| formula | case | functional | remark | equilibrium trap charge state with E$_F$ at E$_v$ of a-InGaZn$_4$O$_7$ [e] | thermodynamically stable charge state for E$_F$ at the a-InGaZn$_4$O$_7$ CBM [e] |
|---|---|---|---|---|---|
| In on Al's site near the interface of amorphous Al2O3 on amorphous InGaZn4O7 | 0.9 Å into the amorphous Al2O3 from interface 1, at a site bonded to 4 O | HISS | one site in one model; shallow levels aren't counted | 1 | 0.00 |
| V_O with added N near the a-HfO$_2$/a-InGaZn$_4$O$_7$ interface | 6.7 angstroms inside the InGaZn$_4$O$_7$ (amorphous) from interface 1 | TASK | one site in one model; shallow levels aren't counted; includes a wider rearrangement of the stack | 3 | -1 |